Simulation summary

We ran optB88-vdW//rev-vdW-DF2 on the reaction CCHCCHC* → CHCCHC* + C* on Ru(10-11) (remark: the same calculation in rev-vdW-DF2 missed its lab check) and found that its activation barrier from the adsorbed reactant is 0.55 eV.
We ran r2SCAN+rVV10//rev-vdW-DF2 on the reaction Mo((CH3)3CN)2(N(CH3)2)2* → Mo(CH3C(CH2)(CH3)N)((CH3)3CN)(N(CH3)2)2* + H* on Mo(110) precovered with 11.4 Si per nm² (simulation cell of 1.75 nm² in the surface plane) (remark: the same calculation in rev-vdW-DF2 missed its lab check on clean surfaces' barriers; the surface itself rearranges) and found that its activation barrier from the adsorbed reactant is 1.47 eV.